Computed values

Q: What does DFT (PBE) give for a neutral Al vacancy (site 5 of 5) in In2GaAl5N8 in P3m1 (48-atom cell)?
A: The avg. 1NN radial relaxation around the defect (+ outward, − inward) is 0.332 Å and the largest host-atom relaxation distance is 0.358 Å.

Task: estimate the hybrid DFT (HSE06) result for a substitutional bismuth impurity at the sulfur site in a sheet of WSSe (1 in every 12 substituted) (remark: doubtful: the step to a band edge, which was taken from another method's bands, may not hold here).
Answer: calculated E_LUMO − E_HOMO 0.387 eV